DFT results

* amorphous InGaZnO4, O atom (bonded to 2 In, 1 Ga and 1 Zn; 3.16 Å from the defect) at an O vacancy holding two H (charge 0; as two H on metals; the missing O was bonded to 1 Ga and 3 Zn; nearest metals Zn at 1.7 Å, Zn at 1.9 Å, Zn at 2.5 Å, Ga at 3.1 Å and In at 3.4 Å): LAK on r2SCAN geometries (remark: such values missed their lab check; a learned potential made the glass) quadrupole coupling C_Q of ¹⁷O 2.67 MHz